1. Zr2GaC in R3m, (11-20) surface plane, 8.2 Å film: PET-OMat-S (machine-learned potential) surface formation energy 1.69 J/m²